rhombohedral MoSe2 (R3m, no. 160), in the MoS2 lattice / rVV10 / mean distance to the nearest neighbour 2.525 Å / mean distance from the Se site to its 3 nearest neighbours 2.525 Å
Pd3NiGe2Si2 (Pm), +1.5% uniaxial strain along [100], other dimensions held / PBE / mean distance to the nearest neighbour 2.435 Å / shortest distance from Ni to its first shell of neighbours 2.409 Å / longest distance from Ni to its first shell of neighbours 2.509 Å